With DFT (r2SCAN), we obtain for a Ga atom (bonded to 4 O; 3.50 Å from the defect) at an O vacancy holding two H (charge +2; as one H on metal and a hydroxyl; the missing O was bonded to 1 In, 1 Ga and 1 Zn; nearest metals Ga at 1.6 Å, Zn at 2.0 Å, Zn at 3.0 Å, In at 3.0 Å and In at 3.6 Å) in low-density non-crystalline InGaZnO4 (mass density 5.24 g/cm³) (remark: such values missed their lab check; a learned potential made the glass) a quadrupole coupling C_Q of ⁷¹Ga of 9.0 MHz and a field-gradient asymmetry η of 0.41.